DFT results

Q: What does RPA@r²SCAN give for cubic Pt3RhAl4 in Im-3m (remark: doubtful: the cell and its end members may not have kept one structure)?
A: The energy of mixing from RhAl and PtAl in the Pm-3m structure is 23.02 meV/atom.

Q: What does rVV10 give for RhPtAl2 in P4/mmm (remark: doubtful: the cell and its end members may not have kept one structure)?
A: The energy of mixing from RhAl and PtAl in the Pm-3m structure is -3.479 meV/atom.

Q: What does HSE06 give for PtRh3Al4 in Im-3m (remark: doubtful: it includes the strain energy of another functional's geometry)?
A: The energy of mixing from RhAl and PtAl in the Pm-3m structure is 28.29 meV/atom.